MoSiC<sub>2</sub> (space group P-4m2, #115), at 7.5 GPa | DFT-LDA (remark: without LO-TO splitting) | highest zone-center phonon: 756 cm⁻¹
ZnAu<sub>2</sub>SiSe<sub>4</sub> (space group Pmn2<sub>1</sub>, #31), -3% uniaxial strain along [001], other dimensions held | r2SCAN meta-GGA | mean distance to the nearest neighbour: 2.355 Å | shortest distance from Zn to its first shell of neighbours: 2.430 Å | longest distance from Zn to its first shell of neighbours: 2.867 Å
C<sub>18</sub>H<sub>16</sub>N<sub>2</sub>O<sub>4</sub> (space group P-1, #2), -1% biaxial strain in the (100) plane | rVV10 | calculated smallest direct gap: 2.565 eV
Ni<sub>3</sub>Zr<sub>3</sub>Ge<sub>2</sub>Si (space group P-62m, #189) | PBEsol+DMFT | largest lasting moment of a d shell in the paramagnet: 0.079 μB | largest instantaneous moment of a d shell: 1.026 μB | mass enhancement of the quasiparticles: 1.201
HfZrSe2Te2 (space group P-3m1), +1% biaxial strain in the (0001) plane | rev-vdW-DF2 | volume: 28 Å³ per atom
Pt<sub>2</sub>TiS<sub>3</sub>Se<sub>3</sub> (space group P3m1, #156), +0.8% biaxial strain in the (0001) plane | HSEsol | calculated band gap: 0.8 eV
TiZrSr<sub>2</sub>O<sub>6</sub> (space group P4/mmm, #123), on the lattice of Ca2ZrTiO6 | AM05+U | calculated smallest direct gap: 2.437 eV
ordered Cd<sub>0.5</sub>Zn<sub>0.5</sub>S (space group P3m1, #156), +1% biaxial strain in the (0001) plane | DFT-LDA | electron effective mass: 0.15 electron masses
MgCdHg2Te4 (space group P3m1) | PET-OMat-S (machine-learned potential) | formation energy: -0.4 eV per atom
Al<sub>2</sub>Ga<sub>4</sub>InN<sub>7</sub> (space group R3m, #160) | SevenNet-0 (machine-learned potential) | formation energy: -0.7 eV per atom
NiLa<sub>2</sub>Sb (space group Pnma, #62) | r2SCAN meta-GGA | elastic Debye temperature: 220.2 K
ZrP<sub>2</sub>O<sub>6</sub>H<sub>2</sub> (space group P-3m1, #164), +1.6% biaxial strain in the (0001) plane, other dimensions held | r2SCAN meta-GGA | calculated smallest direct gap: 4.720 eV
PbGe<sub>2</sub>Cl<sub>6</sub> (space group C2/m, #12), -3% uniaxial strain along [100], other dimensions held | HSE06 hybrid DFT | calculated smallest direct gap: 3.717 eV | hole mass (harmonic mean over directions): 1.980 m_e
Ga<sub>3</sub>AgIr<sub>4</sub> (space group P4/mmm, #123) | r2SCAN meta-GGA | volume: 14 Å³ per atom
filled beta-cristobalite-type TaCsN<sub>2</sub> | PET-OMat-S (machine-learned potential) | shear modulus (Hill average): 29.92 GPa | Young's modulus (Hill average): 81.77 GPa | elastic constant C11: 127.8 GPa | elastic constant C12: 89.25 GPa | elastic constant C44: 40.16 GPa | Poisson's ratio (Hill average): 0.366
Hg<sub>2</sub>CdZn<sub>3</sub>S<sub>6</sub> (space group P1, #1) | GGA-PBEsol | shear modulus (Hill average): 23.82 GPa | Young's modulus (Hill average): 64.05 GPa | Poisson's ratio (Hill average): 0.345 | longitudinal speed of sound in a polycrystal: 4.201 km/s | transverse speed of sound in a polycrystal: 2.045 km/s